With DFT (PBEsol), we obtain for the (0 1 0) face of KGeF₂Cl in P2₁/m (11.7 Å film) an IP of 5.89 eV.
With r²SCAN+SOC, we obtain for Zr on the La site (Zr(La)) (site 1 of 2) in La₆PtSe₅ in C2/m (1 in 18) (remark: doubtful: it includes the strain energy of another functional's geometry) a ΔE_sub of 2.05 eV.
Calculations on silver aluminum ditelluride in I4̄2d with optB86b-vdW (remark: doubtful: it includes the strain energy of another functional's geometry) yield a formation energy from the elements of -0.30 eV atom⁻¹.
Calculations on the (112̄0) face of Au₃AgZn₄ in R3̄m (6.6 Å film) with optPBE-vdW yield a calculated VBM–CBM gap of 0.00 eV.